[PBEsol] W occupying Al sites at a symmetric tilt boundary in CsCl-type NiAl (Σ = 5, boundary plane (310), tilt axis [001]), solute coverage 1.29 atoms/nm² (remark: not checked against measurements): most-stable-site segregation energy, bulk NiAl same-site reference, negative when bound = -0.36 eV